{"compound": "tetragonal Ag5 Pt3", "space_group": "P4/mmm, no. 123", "system": "Cd_Ag (site 2 of 3), substitution level 1/20", "method": "mBEEF", "remark": "doubtful: it includes the strain energy of another functional's geometry", "ΔE_sub [eV]": -0.5}
{"compound": "chalcopyrite AgAlS2", "system": "Hg_Al, substitution level 1/8", "method": "GGA-PBEsol", "ΔE_sub [eV]": 3.4}
{"compound": "As1 Ni5 Te2", "system": "P_As in a sheet, substitution level 1/4", "method": "r2SCAN meta-GGA", "remark": "doubtful: the reference from which the result counts may be unsound", "ΔE_sub [eV]": -0.9}
{"compound": "tetragonal Hf4 P1 Si1", "space_group": "P4/mcc, no. 124", "system": "Ta_Hf, substitution level 1/16", "method": "r2SCAN+D3(BJ)-ATM+SOC", "remark": "doubtful: it includes the strain energy of another functional's geometry", "ΔE_sub [eV]": 0.5}
{"compound": "rhombohedral Bi1 Cl6 Li2 Tl1", "space_group": "R-3, no. 148", "system": "Mg_Li, substitution level 1/6", "method": "HSE06 hybrid DFT", "ΔE_sub [eV]": 0.5}
{"compound": "cubic Al1 Fe1 Mn1 Nb1", "space_group": "F-43m, no. 216", "system": "Ta_Nb, substitution level 1/8", "method": "r2SCAN+rVV10", "ΔE_sub [eV]": 0.0}
{"compound": "Zr5Pb3", "space_group": "P63/mcm", "system": "Sn substituting for Pb, 1 in 12", "method": "DFT-LDA", "remark": "doubtful: it includes the strain energy of another functional's geometry", "ΔE_sub [eV]": -0.8}
{"compound": "β-WSi2", "system": "Cu_Si, substitution level 1/18", "method": "GGA-PBEsol", "ΔE_sub [eV]": 0.1}